Calculated properties

According to r²SCAN, tetragonal BiCr2AgCl8 (No. 97) (remark: not the ground state) has a frequency of the lowest Γ-point optical mode (negative values denote imaginary frequencies) of 12.48 cm-1.